Formula, System, Functional, Remark, Result
F/α-cristobalite SiO₂(101) at a coverage of 4.9 nm⁻², "etch step (*O)3SiF + H2O(g) → (*O)2SiF(OH) + *OH (H2O breaking the Si-O back bond), computational cell spanning 1.63 nm² in the surface plane", r2SCAN+rVV10, not checked against measurements, "pre-reaction adsorption energy (negative = favorable) -0.35 eV; reaction energy ΔEr (product relative to isolated reactants) 0.30 eV; ΔE_rxn (separated reactants → product, best site found) -0.16 eV"
H-terminated Si(111) with one H per top-layer Si atom, "etch step (*Si)SiF3 + HCl(g) → *SiH + SiClF3(g) (HCl breaking the last Si-Si back bond; once the site has reacted with 2 HF), simulation cell with a 1.15 nm² cross-section parallel to the surface", ωB97M-V//r2SCAN+rVV10 with a CCSD(T) cluster correction, not checked against measurements, "pre-reaction adsorption energy, negative for a bound state -0.20 eV"
otherwise H-saturated Si(110), "reaction SiH2Cl2(g) → SiH2Cl* + Cl* (dissociative adsorption; SiH2Cl goes to the Ge atom and Cl to the Si atom) at two bonded surface atoms (bare Si and bare Ge), cell cross-section 1.25 nm² parallel to the surface", r2SCAN+rVV10, not checked against measurements, "adsorption energy prior to reaction, negative for binding -0.37 eV; ΔE_rxn from the separated reactants to the product -2.06 eV"
β-Si₃N₄(0001) surface with 6.0 NH₂ groups and 6.0 NH groups per nm², "etch step (*N)2(*NH)SiF + H2S(g) → (*N)2SiF(SH)···*NH2 (H2S adding across the Si-N back bond (to *NH)), computational cell spanning 1.50 nm² in the surface plane", HSE06-D3(BJ)//r2SCAN+rVV10 with a CCSD(T) cluster correction, not checked against measurements, pre-reaction adsorption energy (negative = favorable) -0.30 eV; reaction energy ΔEr (product relative to isolated reactants) 1.12 eV
H-terminated Ge(111), "reaction GeH2(g) + H* → GeH3* (insertion in a surface bond) at a surface Ge atom, cell cross-section 1.25 nm² parallel to the surface", r2SCAN+rVV10, not checked against measurements, "adsorption energy prior to reaction, negative for binding -0.88 eV; ΔE_rxn from the separated reactants to the product -2.41 eV"
bare amorphous HfO2, "ligand transfer O* + Hacac → O-H* + acac*, which hands acac to a top Hf atom (originally bonded to 5 O), 1.19 nm² cell", RPBE//r2SCAN+rVV10, not checked against measurements; one patch of a glass that a learned potential made, "pre-reaction adsorption energy, negative for a bound state -0.49 eV; ΔE from the separated reactants to the product -1.42 eV"
4H-SiC (112̄0) surface with the remaining sites H-covered, "reaction SiH2Cl2(g) → SiH2Cl* + Cl* (dissociative adsorption; SiH2Cl goes to the C atom and Cl to the Si atom) at two bonded surface atoms (bare Si and bare C), cell cross-section 1.07 nm² parallel to the surface", RPBE//r2SCAN+rVV10, not checked against measurements, "adsorption energy prior to reaction, negative for binding 0.23 eV; ΔE_rxn from the separated reactants to the product -1.06 eV"
"otherwise H-covered Si0.75Ge0.25(001)-2×1, strained to the lattice of Si (−1.0%)", "reaction B2H6(g) → BH3* + BH3(g) (dissociative adsorption) at the two atoms of one dimer (bare Si and bare Si), 2.36 nm² cell", rev-vdW-DF2//r2SCAN+rVV10, not checked against measurements; one random arrangement of the alloy, "adsorption energy prior to reaction, negative for binding -0.29 eV; energy change on going from the separated reactants to the separated products 0.02 eV"
bare bixbyite In2O3(111), "etch step F2(g) → F (on 1 In and 1 O) + F (on 2 In) (F2 breaking its F-F bond), 1.78 nm² cell", HSE06-D3(BJ)//r2SCAN+rVV10, not checked against measurements, pre-reaction adsorption energy (negative = favorable) 0.12 eV; reaction energy ΔEr (product relative to isolated reactants) -2.71 eV